First-principles data

formation of neutral [CrCl2(OH)(H2O)3] and H⁺ from the [CrCl2(H2O)4]⁺ cation in water by ωB97M-V/SMD//B3LYP-D4 with no outer waters and a literature proton hydration energy (remark: this method missed its lab check; the method's mean absolute error on like measurements is 4.1 log units) → pKa (25 °C) 1.1, Δ_rG° at 25 °C 6.3 kJ/mol
SiClCH3 adsorbed on the Ni/Si-terminated NiSi(111) surface by rev-vdW-DF2 → net Bader charge of the adsorbate 0.00 e, change in work function due to adsorption of one adsorbate per 1.16 nm² -0.17 eV, ω_max of the adsorbate (harmonic) 3033 1/cm
the gas-phase reaction BiH3 + H2O → BiH2(OH) + H2 by ωB97M(2)//PBE0-D3(BJ) (remark: not checked against measurements; the barrier from the reactants' complex may be much higher) → apparent enthalpy barrier of the single step at 298 K, relative to infinitely separated reactants 159.7 kJ/mol
amorphous SiO2 with 4.1 OH per nm², etch step (*O)3Si(OH) + HI(g) → (*O)3SiI + H2O(g) (HI replacing OH), at a site where one Si atom starts bonded to O at 1.59, O at 1.61, O at 1.64, O at 1.65 Å, 1.45 nm² cell by r2SCAN+rVV10 (remark: not checked against measurements; one patch of a glass that a learned potential made; one site of one small amorphous model; the surface is metastable, as it has a lower form) → adsorption energy E_ads prior to reaction, with negative values for exothermic adsorption -0.41 eV, energy of reaction between the separated reactants and the separated products 0.78 eV, energy of reaction from the isolated reactants to the adsorbed products, without desorption 0.11 eV, desorption energy of the gaseous reaction product 0.67 eV
the aqueous oxidation of the Si-H bond of Si(SiH3)(NH2)(OH)-H (a cluster model of silicon with nitrogen) by HO2⁻, 3 further explicit waters, etchant at 1 mol/L, an alternative to the lowest path found, multistep oxidation by PBE0-D3(BJ)/SMD//B3LYP-D4 (remark: this method missed its lab check; rough, as a constrained structure stands in for a saddle) → ΔG‡ at 25 °C (maximum rise in G from the reactants or any prior minimum) 58.9 kJ/mol
(Zn, Hf)-codoped GaN in the rocksalt structure (4.17% and 4.17% of cation sites, respectively), 0 GPa, Ga44Zn2Hf2N48 quasirandom supercell, single configuration by r2SCAN+rVV10 → cell volume per cation 18.98 Å³
clean (110) surface of copper, tetrakis(dimethylamido)hafnium adsorbed on a full inhibitor layer of butanethiol (bound by BuSH → C4H9S* + ½ H2; 5.6 per nm²), less one molecule per cell,, surface cell area 1.08 nm², p = 10 Pa by transition-state theory on r2SCAN+rVV10 (remark: not checked against measurements; with estimated vibrations) → log10 θ_mol,eq (fractional, non-reactive) at 250 °C -8.4
MoCl5 adsorbed on Mo(110) precovered with 10.7 Si per nm², 1.12 nm² cell by r2SCAN+rVV10//rev-vdW-DF2 (remark: the same calculation in rev-vdW-DF2 missed its lab check on clean surfaces; an adsorbed state may be short-lived; it may split as it lands) → chemisorption or physisorption energy (negative if bound) -3.56 eV, adsorption energy penalty vs. the clean surface (positive = weaker binding) 3.39 eV